1. the aqueous equilibrium [Zn(H2O)6]²⁺ + CN⁻ ⇌ [Zn(CN)(H2O)5]⁺ + H2O, ligand, in any protonation state: cyanide: ωB97M-V/SMD//B3LYP-D4 with 12 explicit outer waters plus a DLPNO-CCSD(T) correction found without them (remark: the same calculation in ωB97M-V/SMD missed its lab check; the method's mean absolute error on like measurements is 2.3 log units) log10 of the binding constant at 25 °C 7.8
2. formation of [Pb(C5H7O2)(H2O)3]⁺ from [Pb(H2O)6]²⁺ and C5H7O2⁻ with release of 3 H2O in aqueous solution, ligand, in any protonation state: acetylacetonate: ωB97M-V/C-PCM//B3LYP-D4 with no outer waters (remark: the same calculation in ωB97M-V/SMD missed its lab check) log10 of the binding constant at 25 °C 19.4
3. the aqueous equilibrium [Ag(H2O)4]⁺ + C3H4N2 ⇌ [Ag(C3H4N2)(H2O)2]⁺ + 2 H2O, ligand, in any protonation state: imidazole: ωB97M-V/SMD//B3LYP-D4 with 12 explicit outer waters (remark: this method missed its lab check; the method's mean absolute error on like measurements is 1.8 log units) log10 of the binding constant at 25 °C 1.7, standard Gibbs energy of reaction at 25 °C -9.5 kJ/mol
4. [Pb(H2O)6]²⁺ + C6H4N3⁻ = [Pb(C6H4N3)(H2O)5]⁺ + H2O (aqueous), ligand, in any protonation state: benzotriazole: ωB97M-V/SMD//B3LYP-D4 with no outer waters (remark: this method missed its lab check; the method's mean absolute error on like measurements is 8.1 log units) log10 of the binding constant at 25 °C 4.8, standard Gibbs energy of reaction at 25 °C -27.4 kJ/mol
5. C7H5N2⁻ binding to [Fe(H2O)6]³⁺ in water (giving [Fe(C7H6N2)(OH)(H2O)4]²⁺ + H2O), ligand, in any protonation state: benzimidazole: r2SCAN-D4/SMD//B3LYP-D4 with 12 explicit outer waters (remark: the same calculation in ωB97M-V/SMD missed its lab check; the method's mean absolute error on like measurements is 1.9 log units) log10 of the binding constant at 25 °C 13.9
6. the aqueous equilibrium [Ru(H2O)6]³⁺ + CH3O3S⁻ ⇌ [Ru(CH3O3S)(H2O)5]²⁺ + H2O, ligand, in any protonation state: methanesulfonate: ωB97M-V/SMD//B3LYP-D4 with 12 explicit outer waters (remark: this method missed its lab check; the method's mean absolute error on like measurements is 1.8 log units) log10 of the binding constant at 25 °C 0.6, standard Gibbs energy of reaction at 25 °C -3.3 kJ/mol
7. anation of aqueous [Fe(H2O)6]²⁺ by F⁻ yielding [FeF(H2O)5]⁺ + H2O: PBE0-D3(BJ)/SMD//B3LYP-D4 with 12 explicit outer waters (remark: the same calculation in ωB97M-V/SMD missed its lab check; the method's mean absolute error on like measurements is 2.2 log units) log10 of the binding constant at 25 °C 3.7
8. displacement of 2 H2O from aqueous [Co(C3H2O4)(H2O)4] by C3H2O4²⁻ to form [Co(C3H2O4)2(H2O)2]²⁻, ligand, in any protonation state: malonate: r2SCAN-D4/SMD//B3LYP-D4 with 12 explicit outer waters (remark: the same calculation in ωB97M-V/SMD missed its lab check; the method's mean absolute error on like measurements is 1.9 log units) log10 of the binding constant at 25 °C 4.0
9. aqueous-phase ligand exchange [Ag(H2O)4]⁺ + C2H2N3⁻ → [Ag(C2H2N3)(H2O)] + 3 H2O, ligand, in any protonation state: 1,2,4-triazole: PBE0-D3(BJ)/SMD//B3LYP-D4 with 12 explicit outer waters (remark: the same calculation in ωB97M-V/SMD missed its lab check; the method's mean absolute error on like measurements is 2.2 log units) log10 of the binding constant at 25 °C 7.4
10. formation of [Ni(CH5N)(H2O)5]²⁺ from [Ni(H2O)6]²⁺ and CH5N in aqueous solution with release of H2O, ligand, in any protonation state: methylamine: PBE0-D3(BJ)/SMD//B3LYP-D4 with no outer waters (remark: the same calculation in ωB97M-V/SMD missed its lab check; the method's mean absolute error on like measurements is 8.8 log units) log10 of the binding constant at 25 °C 5.6
11. aqueous ligand substitution [GeF4(H2O)2] + F⁻ → [GeF5(H2O)]⁻ + H2O: ωB97M-V/SMD//B3LYP-D4 with 12 explicit outer waters plus a DLPNO-CCSD(T) correction found without them (remark: the same calculation in ωB97M-V/SMD missed its lab check; the method's mean absolute error on like measurements is 2.3 log units) log10 of the binding constant at 25 °C 2.0
12. ligand substitution [Mn(H2O)6]²⁺ + C2H8N2 ⇄ [Mn(C2H8N2)(H2O)4]²⁺ + 2 H2O in aqueous medium, ligand, in any protonation state: ethylenediamine: PBE0-D3(BJ)/SMD//B3LYP-D4 with no outer waters (remark: the same calculation in ωB97M-V/SMD missed its lab check; the method's mean absolute error on like measurements is 8.8 log units) log10 of the binding constant at 25 °C 9.7
13. formation of [Ba(NH3)(H2O)8]²⁺ from [Ba(H2O)9]²⁺ and NH3 in aqueous solution with release of H2O: PBE0-D3(BJ)/SMD//B3LYP-D4 with 12 explicit outer waters (remark: the same calculation in ωB97M-V/SMD missed its lab check; the method's mean absolute error on like measurements is 2.2 log units) log10 of the binding constant at 25 °C -0.4
14. C6H4N3⁻ binding to [Cr(H2O)6]³⁺ in water (giving [Cr(C6H5N3)(OH)(H2O)4]²⁺ + H2O), ligand, in any protonation state: benzotriazole: ωB97M-V/SMD//B3LYP-D4 with no outer waters (remark: this method missed its lab check; the method's mean absolute error on like measurements is 8.1 log units) log10 of the binding constant at 25 °C 17.3, standard Gibbs energy of reaction at 25 °C -98.7 kJ/mol
15. aqueous-phase ligand exchange equilibrium [Fe(H2O)6]³⁺ + C6H5N3 ⇄ [Fe(C6H5N3)(H2O)5]³⁺ + H2O, ligand, in any protonation state: benzotriazole: ωB97M-V/C-PCM//B3LYP-D4 with no outer waters (remark: the same calculation in ωB97M-V/SMD missed its lab check) log10 of the binding constant at 25 °C 2.2
16. [Ru(H2O)6]³⁺(aq) + C3H6NO2⁻(aq) ⇌ [Ru(C3H6NO2)(H2O)4]²⁺(aq) + 2 H2O, ligand, in any protonation state: β-alaninate: PBE0-D3(BJ)/SMD//B3LYP-D4 with 12 explicit outer waters (remark: the same calculation in ωB97M-V/SMD missed its lab check; the method's mean absolute error on like measurements is 2.2 log units) log10 of the binding constant at 25 °C 17.0